Simulation summary

Formula; Symmetry; System; Method; Remark; Result
the gas-phase dissociative electron attachment e⁻ + LaCl2(NCO) → LaCl(NCO) + Cl⁻; -; -; CCSD(T)//ωB97X-D3(BJ); not checked against measurements; thermochemical threshold at 0 K 1.77 eV
N2H4(ad) → 2 NH2(ad) on Ru(0001) (NH precoverage: 9.8 nm⁻²); -; slab area 1.02 × 10⁻¹⁴ cm² per cell; RPBE//rev-vdW-DF2; "the barrier may be too high, as the path starts above the reactants' lowest state; the layer rearranges into a higher form than its reference, and a lower one may exist"; ΔEa,app (covered − clean), with gas-phase reference states 1.51 eV
step in which surface-bound Al(CH3CH(CH2)CH3)3 and TiBr4 react to leave Al(CH3CH(CH2)CH3)3Br and TiBr3 bound to the aluminum-terminated (110) face of gamma-TiAl; -; -; harmonic transition-state theory on optB88-vdW//rev-vdW-DF2; "the same calculation in rev-vdW-DF2 missed its lab check on barriers; the saddle is only one stage's, and another may be higher; DFT didn't follow the whole path"; "base-10 logarithm of the per-site forward rate constant in s⁻¹ at 200 °C and unit coverages 10.2; base-10 logarithm of the per-site forward rate constant in s⁻¹ at 300 °C and unit coverages 10.8; base-10 logarithm of the per-site forward rate constant in s⁻¹ at 400 °C and unit coverages 11.3; log10 of the backward rate constant in site⁻¹ s⁻¹ at 300 °C and unit coverages 9.1"
double-layer PtSe2 with a 180° interlayer rotation and atomic planes stacked AbC CbA from bottom to top; -; layers pressed together at 8 GPa, registry given from bottom to top, anions as capital letters; HSE06-D3(BJ) on r2SCAN+rVV10 geometries; "not checked against measurements; sensitive to the layer spacing, which this method didn't relax"; relative energy (enthalpy) vs. AbC AcB stacking 720.86 meV per unit cell
the reaction Al(CH3CH(CH2)CH3)(N(CH3)2)* → Al(CH3CH(CH2)CH3)* + N(CH3)2* on Al-terminated Al3Ti(110); -; -; rev-vdW-DF2; this method missed its lab check; forward activation barrier from the adsorbed reactant 0.83 eV
reaction Rh(CH3C(O)CHC(CH2)O)* → Rh* + CH3C(O)CHC(CH2)O* on Si-terminated MnP-type RhSi(011) (axes b < a < c); -; -; RPBE//rev-vdW-DF2; this method puts whole depositions too far uphill; reaction energy with each species adsorbed separately 0.26 eV
SbO2Cl → SbO2 + Cl (gas phase); -; -; B2GP-PLYP-D3(BJ)//ωB97X-D3(BJ); not checked against measurements; energy required to break the bond at T = 0 K 2.60 eV
Zr3Al; Pm-3m, No. 221; -; LAK; not checked against measurements; "areal ballistic conductance for transport normal to the (001) plane 0.523 ×10¹⁵ S/m²; areal ballistic conductance for transport normal to the (110) plane 0.521 ×10¹⁵ S/m²; areal ballistic conductance for transport normal to the (111) plane 0.505 ×10¹⁵ S/m²; average Sharvin conductance per unit area over all plane orientations 0.520 ×10¹⁵ S/m²"
gaseous CBrI; -; name: bromoiodomethylene; PBE0-D3(BJ)//ωB97X-D3(BJ); not checked against measurements; "VEA 1.86 eV; adiabatic electron affinity 2.18 eV; vertical electron detachment energy of the anion 2.42 eV"
zinc-blende GeSi; F-43m; P on Si's site, ordered model, charge +1, no free-carrier scattering, 1e20 defects/cm³; HSE06 (partly with r2SCAN force constants) + T-matrix and Boltzmann transport; "the same calculation in r2SCAN missed its lab check on dopants that give free carriers; the real, disordered material conducts heat much less well"; "average defect scattering rate of 0.5 THz phonons from mass contrast alone 1.5e-05 ns⁻¹; average defect scattering rate of 1 THz phonons from mass contrast alone 0.00025 ns⁻¹; average defect scattering rate of 1.5 THz phonons from mass contrast alone 0.0015 ns⁻¹; average defect scattering rate of 2 THz phonons from mass contrast alone 0.0060 ns⁻¹; average defect scattering rate of 3 THz phonons from mass contrast alone 0.077 ns⁻¹; average defect scattering rate of 4 THz phonons from mass contrast alone 0.081 ns⁻¹"
F on O's site in amorphous In-Ga-Zn oxide (In:Ga:Zn = 2:3:1); -; at an O site originally bonded to Ga at 1.87 Å, In at 2.12 Å, In at 2.14 Å; r2SCAN; "a learned potential made the glass; not checked against measurements; one site in one model"; "ΔE_rxn of O vacancy filling (½F2 reference, charge 0 → +1, EF = EC, negative when favored) -4.43 eV; ΔE_rxn of O vacancy filling (½F2 reference, charge +2 → +1, EF = EC, negative when favored) -4.35 eV"
MoSi2; I4/mmm; Au migration by the vacancy mechanism, on Mo's site, paired with a vacancy of Mo; RPBE on r2SCAN geometries; "not checked against measurements; an upper bound; activation energies built on it missed their lab check"; "migration energy in the (001) plane 5.79 eV; Em (3D), upper bound 6.82 eV; energy of the highest solute–vacancy exchange transition state above the lowest-energy solute–vacancy pair 2.16 eV"